crystal  space group  system  theory  remark  result  experimental value
c-boron nitride(110) slab  -  film 10.2 angstroms in thickness  WC  -  ionization potential (IP) 6.5 eV  -
GeSi5N8  Pm  C substituting for N (site 7 of 8), 1 in 16  vdW-DF  -  total spin magnetic moment of the cell 1 μ_B; maximum site-projected spin moment 0.552 μ_B  -
TiSiN$_2$O  P2$_1$, No. 4  -  rSCAN  doubtful: it includes the strain energy of another functional's geometry  formation energy per atom -1.9 eV atom⁻¹  -
NbYSi$_4$  Amm2, No. 38  neutral Y vacancy, relative to the pure elements, supercell of 30 atoms  PET-MAD-S 1.6 (machine-learned potential)  -  formation energy 3.8 eV  -
WMoS3Se  P3m1  Bi substituting for S (site 2 of 3), 8.33% Bi  PBE+D3(BJ)  doubtful: the moment doesn't fit the electron count, so bands are partly filled on this k-mesh  total spin magnetic moment of the cell 0.752 μ_B; maximum site-projected spin moment 0.116 μ_B  -
Ag$_2$S (silver sulphide)  Cmcm, No. 63  (100) surface plane, film 9.2 angstroms in thickness  PBE  -  calculated minimum vertical band gap 1.888 eV  bulk Ag2S (P21/c): band gap 0.9 eV (300 K)
Nb$_2$CN  R$\bar{3}$m, No. 166  Bi substitutional on Nb, on 1 of 14 sublattice sites  LDA  -  lattice parameter a 3.145 Å; c-axis lattice parameter 15.42 Å; average bond length at the dopant site (6 nearest neighbors) 2.342 Å; relative change in volume per atom 3.284 %  -
TaTiRu2  Pmma  (100) surface, 8.8 Å film  LDA  doubtful: it includes the strain energy of another functional's geometry  surface formation energy 2.6 J m-2  -